With ωB97X-D3(BJ), we obtain for gaseous Ga(GeH3)Cl2⁻ (doublet, anion of: dichloro(germyl)gallium) a stockholder (Hirshfeld) charge on Ga of 0.06 e, a Hirshfeld charge on the germyl ligand of -0.29 e, a Hirshfeld charge per Cl atom of -0.39 e, a Hirshfeld atomic spin population of gallium of 0.65, a Hirshfeld spin population on the germyl ligand of 0.19 and a Hirshfeld spin population per Cl atom of 0.08.
With ωB97X-D3(BJ), we obtain for gaseous GaS (name: gallium monosulfide) a stockholder (Hirshfeld) charge on Ga of 0.35 e, a stockholder (Hirshfeld) charge on S of -0.35 e, a Hirshfeld atomic spin population of gallium of 0.58 and a Hirshfeld atomic spin population of sulfur of 0.41.
Calculations on gaseous GaHCl2 (name: dichlorohydridogallium) with ωB97X-D3(BJ) yield a stockholder (Hirshfeld) charge on Ga of 0.50 e, a stockholder (Hirshfeld) charge on H of -0.08 e and a Hirshfeld charge per Cl atom of -0.21 e.
With ωB97X-D3(BJ), we obtain for gaseous GaMe3(PMe3) (name: trimethyl(trimethylphosphine)gallium) a stockholder (Hirshfeld) charge on Ga of 0.32 e, a Hirshfeld charge on each CH3 ligand of -0.22 e and a Hirshfeld charge on the trimethylphosphine ligand of 0.35 e.
Calculations on gaseous GaMe2Cl⁺ (doublet, cation of: chlorodimethylgallium) with ωB97X-D3(BJ) yield a stockholder (Hirshfeld) charge on Ga of 0.69 e, a minimum Hirshfeld partial charge on any one CH3 ligand of 0.09 e, a highest Hirshfeld charge on any one methyl ligand of 0.28 e, a stockholder (Hirshfeld) charge on Cl of -0.06 e, a Hirshfeld atomic spin population of gallium of 0.14 and a minimum Hirshfeld spin population on a single methyl ligand of 0.12.
With ωB97X-D3(BJ), we obtain for gaseous GaCpMe (name: (cyclopentadienyl)(methyl)gallium) a stockholder (Hirshfeld) charge on Ga of 0.29 e, a cyclopentadienyl Hirshfeld charge q(Cp) of -0.17 e, a q_Hirshfeld(CH₃) of -0.13 e, a Hirshfeld atomic spin population of gallium of 0.60, an integrated spin density on the cyclopentadienyl moiety (Hirshfeld partitioning) of 0.15 and a Hirshfeld spin population of the methyl group of 0.26.
Calculations on gaseous GaF2(NH2) (name: amidodifluorogallium) with ωB97X-D3(BJ) yield a stockholder (Hirshfeld) charge on Ga of 0.72 e, a Hirshfeld charge per F atom of -0.30 e and a net Hirshfeld charge on the amido (NH2) group of -0.11 e.
With ωB97X-D3(BJ), we obtain for gaseous GaCp⁺ (doublet, cation of: (cyclopentadienyl)gallium) a stockholder (Hirshfeld) charge on Ga of 0.59 e, a cyclopentadienyl Hirshfeld charge q(Cp) of 0.41 e, a Hirshfeld atomic spin population of gallium of 0.07 and an integrated spin density on the cyclopentadienyl moiety (Hirshfeld partitioning) of 0.93.
With ωB97X-D3(BJ), we obtain for gaseous GaCpCl2⁻ (doublet, rearranged, anion of: dichloro(cyclopentadienyl)gallium) a stockholder (Hirshfeld) charge on Ga of 0.23 e, a Hirshfeld charge per Cl atom of -0.38 e, a Hirshfeld atomic spin population of gallium of 0.66 and a Hirshfeld spin population per Cl atom of 0.09.
Calculations on gaseous Ga(allyl) (name: (allyl)gallium) with ωB97X-D3(BJ) yield a stockholder (Hirshfeld) charge on Ga of 0.21 e and a Hirshfeld charge on the C3H5 (allyl) ligand of -0.21 e.
Calculations on gaseous GaCl3(py)⁻ (doublet, anion of: trichloro(pyridine)gallium) with ωB97X-D3(BJ) yield a stockholder (Hirshfeld) charge on Ga of 0.42 e, a Hirshfeld charge per Cl atom of -0.33 e, a Hirshfeld charge on the pyridine ligand of -0.46 e, a Hirshfeld atomic spin population of gallium of 0.02, a Hirshfeld spin population per Cl atom of 0.01 and a Hirshfeld spin population on the pyridine ligand of 0.97.
With ωB97X-D3(BJ), we obtain for gaseous Ga(OMe)3⁺ (doublet, rearranged, cation of: trimethoxogallium) a stockholder (Hirshfeld) charge on Ga of 0.83 e and a Hirshfeld atomic spin population of gallium of 0.04.
Calculations on gaseous GaF3(thf)⁻ (doublet, in loosely held pieces, anion of: trifluoro(tetrahydrofuran)gallium) with ωB97X-D3(BJ) yield a stockholder (Hirshfeld) charge on Ga of 0.27 e, a least positive Hirshfeld partial charge among the fluorine atoms of -0.39 e, a maximum Hirshfeld atomic charge q_max(F) of -0.37 e, a Hirshfeld atomic spin population of gallium of 0.79 and a Hirshfeld spin population per F atom of 0.07.
Calculations on gaseous GaHI⁻ (singlet, anion of: hydridoiodogallium) with ωB97X-D3(BJ) yield a stockholder (Hirshfeld) charge on Ga of -0.21 e, a stockholder (Hirshfeld) charge on H of -0.26 e and a stockholder (Hirshfeld) charge on I of -0.53 e.
Calculations on gaseous GaMe(OSiMe3) (name: methyl(trimethylsiloxo)gallium) with ωB97X-D3(BJ) yield a stockholder (Hirshfeld) charge on Ga of 0.40 e, a q_Hirshfeld(CH₃) of -0.11 e, a Hirshfeld charge on the trimethylsiloxo ligand of -0.30 e, a Hirshfeld atomic spin population of gallium of 0.68, a Hirshfeld spin population of the methyl group of 0.20 and a Hirshfeld spin population on the trimethylsiloxo ligand of 0.11.
With ωB97X-D3(BJ), we obtain for gaseous GaCl2(OCH2CF3) (name: dichloro(2,2,2-trifluoroethoxo)gallium) a stockholder (Hirshfeld) charge on Ga of 0.55 e, a least positive Hirshfeld partial charge among the chlorine atoms of -0.20 e, a maximum Hirshfeld atomic charge q_max(Cl) of -0.18 e and a Hirshfeld charge on the 2,2,2-trifluoroethoxo ligand of -0.17 e.
Calculations on gaseous GaH3(py)⁻ (doublet, anion of: trihydrido(pyridine)gallium) with ωB97X-D3(BJ) yield a stockholder (Hirshfeld) charge on Ga of 0.19 e, a net Hirshfeld charge on each monatomic H ligand of the central Ga of -0.21 e, a Hirshfeld charge on the pyridine ligand of -0.56 e, a Hirshfeld atomic spin population of gallium of 0.02, a Hirshfeld atomic spin population of each lone hydrogen atom on the central gallium of 0 and a Hirshfeld spin population on the pyridine ligand of 0.98.
With ωB97X-D3(BJ), we obtain for gaseous GaBr3(OMe2) (name: tribromo(dimethyl ether)gallium) a stockholder (Hirshfeld) charge on Ga of 0.36 e, a Hirshfeld charge per Br atom of -0.20 e and a Hirshfeld charge on the dimethyl ether ligand of 0.26 e.
Calculations on gaseous GaMe(NMe2) (name: (dimethylamido)(methyl)gallium) with ωB97X-D3(BJ) yield a stockholder (Hirshfeld) charge on Ga of 0.32 e, a q_Hirshfeld(CH₃) of -0.14 e, a sum of Hirshfeld atomic charges in the dimethylamido ligand of -0.18 e, a Hirshfeld atomic spin population of gallium of 0.75, a Hirshfeld spin population of the methyl group of 0.16 and a Hirshfeld spin population of the NMe2 group of 0.09.
Calculations on gaseous GaCl2(dmae)⁺ (doublet, cation of: dichloro(2-dimethylaminoethoxo)gallium) with ωB97X-D3(BJ) yield a stockholder (Hirshfeld) charge on Ga of 0.51 e, a least positive Hirshfeld partial charge among the chlorine atoms of -0.14 e, a maximum Hirshfeld atomic charge q_max(Cl) of -0.13 e, a Hirshfeld charge on the 2-dimethylaminoethoxo ligand of 0.76 e, a Hirshfeld atomic spin population of gallium of 0.01 and a minimum Hirshfeld atomic spin population ρ_s(Cl) of 0.00.
With ωB97X-D3(BJ), we obtain for gaseous GaCl2(PH3) (name: dichloro(phosphine)gallium) a stockholder (Hirshfeld) charge on Ga of 0.24 e, a Hirshfeld charge per Cl atom of -0.27 e, a Hirshfeld fragment charge q(phosphine) of 0.29 e, a Hirshfeld atomic spin population of gallium of 0.69, a Hirshfeld spin population per Cl atom of 0.11 and a Hirshfeld spin population on the PH₃ ligand of 0.10.
With ωB97X-D3(BJ), we obtain for gaseous GaH(NMe2)2⁻ (doublet, anion of: bis(dimethylamido)hydridogallium) (remark: the ion is at best metastable) a stockholder (Hirshfeld) charge on Ga of 0.08 e, a Hirshfeld charge q of the H atom bonded only to the central Ga of -0.20 e, a lowest Hirshfeld charge on a single dimethylamido ligand of -0.45 e, a maximum Hirshfeld charge among the dimethylamido ligands of -0.43 e, a Hirshfeld atomic spin population of gallium of 0.70 and an unpaired spin population on the terminal H of the central Ga from Hirshfeld analysis of 0.08.
Calculations on gaseous GaCl(OH2)⁺ (doublet, cation of: aquachlorogallium) with ωB97X-D3(BJ) yield a stockholder (Hirshfeld) charge on Ga of 0.70 e, a stockholder (Hirshfeld) charge on Cl of -0.06 e, a Hirshfeld charge on the aqua ligand of 0.36 e, a Hirshfeld atomic spin population of gallium of 0.76, a Hirshfeld atomic spin population of chlorine of 0.18 and a Hirshfeld spin population on the aqua ligand of 0.07.
With ωB97X-D3(BJ), we obtain for gaseous GaHEt⁻ (singlet, anion of: ethylhydridogallium) a stockholder (Hirshfeld) charge on Ga of -0.29 e, a Hirshfeld charge q of the H atom bonded only to the central Ga of -0.27 e and a sum of Hirshfeld atomic charges over the CH2CH3 ligand of -0.44 e.